DFT results

PET-MAD-S 1.6 (machine-learned potential) gives MgLa2TaO6 (R-3) (-3% biaxial strain in the (11-20) plane) an E(ε) − E(0) of 19.39 meV/atom and an average in-plane stress (tensile positive) of -8.729 GPa.